Computed values

| crystal | space group | case | expt. | functional | result |
|---|---|---|---|---|---|
| YMgFeCo | Pmma | - | - | r2SCAN | D_calc 5.06 g/cm3; decomposition energy ΔEd (compound minus competing phases) 71 meV per atom; cohesive energy 3.90 eV per atom; D(EF) 0.78 per eV per atom |
| CoGeAs | P21/c | - | - | r2SCAN | D_calc 7.60 g/cm3; cohesive energy 3.94 eV per atom; D(EF) 0.316 per eV per atom |
| Rb2Ti2O5 | C2/m | - | - | r2SCAN | D_calc 3.85 g/cm3; decomposition energy ΔEd (compound minus competing phases) -12 meV per atom; cohesive energy 5.69 eV per atom |
| Na2CrO4 | Cmcm | - | density = 2.72 g/cm³ (orthorhombic, 298 K) | r2SCAN+U | D_calc 2.84 g/cm3 |
| HeHg3 | P6_3/mmc | - | - | HSE06+D3 | D_calc 10.84 g/cm3 |
| Pt5C2O2Cl10 | P1 | - | - | r2SCAN+D4 | D_calc 5.31 g/cm3; decomposition energy ΔEd (compound minus competing phases) 103 meV per atom |
| Ir2La | Fd-3m | - | - | r2SCAN | D_calc 15.22 g/cm3; decomposition energy ΔEd (compound minus competing phases) -116 meV per atom; cohesive energy 6.84 eV per atom; D(EF) 0.31 per eV per atom |
| GaGeRe | I4mm | spin-paired calculation | - | r2SCAN | D_calc 12.59 g/cm3; cohesive energy 4.79 eV per atom; D(EF) 0.013 per eV per atom |
| FeLi3O4 | Cmmm | - | - | r2SCAN+U | D_calc 3.61 g/cm3; D(EF) 0.142 per eV per atom |
| Ni3O6Rh | R3 | - | - | r2SCAN | D_calc 6.62 g/cm3; decomposition energy ΔEd (compound minus competing phases) 25 meV per atom; cohesive energy 4.69 eV per atom; D(EF) 0.28 per eV per atom |
| Co2NbO6 | P-31m | - | - | r2SCAN | D_calc 5.99 g/cm3; decomposition energy ΔEd (compound minus competing phases) 50 meV per atom; cohesive energy 5.47 eV per atom; D(EF) 0.57 per eV per atom |
| HgMoO4 | C2/c | - | - | PBE | D_calc 6.77 g/cm3; decomposition energy ΔEd (compound minus competing phases) -13 meV per atom; cohesive energy 4.60 eV per atom |
| Co3K2S4 | Ibam | - | - | r2SCAN | D_calc 3.29 g/cm3; decomposition energy ΔEd (compound minus competing phases) -22 meV per atom; cohesive energy 3.92 eV per atom |
| Ba3FeO5 | I4/mcm | - | - | r2SCAN | D_calc 5.86 g/cm3; cohesive energy 5.28 eV per atom |
| Ba(OH)2·H2O | Imm2 | - | Ba(OH)2(H2O) (phase not stated): density = 3.743 g/cm³ (powder, relative density) | r2SCAN+rVV10 | D_calc 3.82 g/cm3; decomposition energy ΔEd (compound minus competing phases) 41 meV per atom; cohesive energy 4.13 eV per atom |
| Li7TaO6 | R3 | - | - | r2SCAN | D_calc 4.22 g/cm3; decomposition energy ΔEd (compound minus competing phases) 35 meV per atom; cohesive energy 4.95 eV per atom |
| Cs2O | Pa-3 | - | Cs2O (R-3m): cohesive energy = 2.58 eV per atom (heats of formation); Cs2O (hexagonal, R-3m): density = 4.65 g/cm³ (298 K) | PBE | D_calc 4.74 g/cm3; decomposition energy ΔEd (compound minus competing phases) 93 meV per atom; cohesive energy 2.40 eV per atom |
| Mn2Ti3 | I4/mmm | - | - | r2SCAN | D_calc 5.90 g/cm3; decomposition energy ΔEd (compound minus competing phases) 23 meV per atom; cohesive energy 4.18 eV per atom; D(EF) 0.79 per eV per atom |
| Co2Fe2HfMnO8 | C2/m | - | - | r2SCAN+U | D_calc 6.09 g/cm3 |
| MnPaSi2 | Cmcm | - | - | r2SCAN | D_calc 8.35 g/cm3; decomposition energy ΔEd (compound minus competing phases) 11 meV per atom; cohesive energy 5.26 eV per atom; D(EF) 0.85 per eV per atom |
| Cd2N9O3Re6 | R3 | - | - | r2SCAN | D_calc 10.03 g/cm3; decomposition energy ΔEd (compound minus competing phases) 108 meV per atom; cohesive energy 5.26 eV per atom; D(EF) 0.30 per eV per atom |
| B3BeCo3Ni | Pmc2_1 | - | - | PBEsol | D_calc 7.38 g/cm3; D(EF) 0.14 per eV per atom |
| O6PdTeTi | P312 | - | - | r2SCAN | D_calc 5.93 g/cm3; cohesive energy 4.72 eV per atom |
| Sc2In | P63/mmc | - | - | r2SCAN | D_calc 4.92 g/cm3; decomposition energy ΔEd (compound minus competing phases) -31 meV per atom; cohesive energy 3.96 eV per atom; D(EF) 0.88 per eV per atom |
| Al5Ce4Ni15 | Cmmm | - | - | r2SCAN | D_calc 7.65 g/cm3; decomposition energy ΔEd (compound minus competing phases) 22 meV per atom; cohesive energy 4.79 eV per atom; D(EF) 1.05 per eV per atom |
| IrO6RuV | P4_2nm | - | - | r2SCAN | D_calc 7.85 g/cm3; cohesive energy 5.48 eV per atom; D(EF) 0.206 per eV per atom |
| Ruddlesden-Popper Ba2O4Pb | I4/mmm | - | density = 7.34 g/cm³ (tetragonal) | r2SCAN | D_calc 7.29 g/cm3; decomposition energy ΔEd (compound minus competing phases) -23 meV per atom; cohesive energy 4.82 eV per atom |
| SnSrTe2 | P2_12_12_1 | - | - | PBE | D_calc 5.25 g/cm3; decomposition energy ΔEd (compound minus competing phases) 15 meV per atom; cohesive energy 3.41 eV per atom |
| BaCaSbAs | P212121 | - | - | r2SCAN | D_calc 4.48 g/cm3; decomposition energy ΔEd (compound minus competing phases) 75 meV per atom; cohesive energy 3.57 eV per atom |
| As2Hg2IP | C2/c | - | - | r2SCAN+rVV10 | D_calc 7.65 g/cm3; decomposition energy ΔEd (compound minus competing phases) 8 meV per atom; cohesive energy 2.23 eV per atom |
| Cs3Sb | Pm-3m | - | Cs3Sb (cubic): density = 4.4 g/cm³ | r2SCAN+rVV10 | D_calc 1.99 g/cm3; cohesive energy 1.55 eV per atom; D(EF) 0.515 per eV per atom |
| Cl2Y | I4/mmm | - | - | PBE | D_calc 3.28 g/cm3; decomposition energy ΔEd (compound minus competing phases) 149 meV per atom; cohesive energy 4.31 eV per atom; D(EF) 0.26 per eV per atom |